Calculated properties

Within PBEsol on HSE06 geometries, the point defect Mo_Zn in wurtzite zinc oxide (charge q = +2, electron spin 1, symmetry ≈ C_3v) is found to have an integrated spin density summed over all Mo sites of 1.50 electrons, an integrated spin density summed over all O sites of 0.39 electrons and an integrated spin density summed over all Zn sites of 0.11 electrons. The point defect Mo_Ti in antiferrodistortive STO (charge 0, spin 1, about C4h symmetry) was studied in r2SCAN on HSE06 geometries (remark: some of the distortion may be the host's own), where its integrated spin density summed over all Mo sites equals 1.13 electrons, its integrated spin density summed over all O sites equals 0.26 electrons, its integrated spin density summed over all Sr sites equals 0.02 electrons and its integrated spin density summed over all Ti sites equals 0.59 electrons.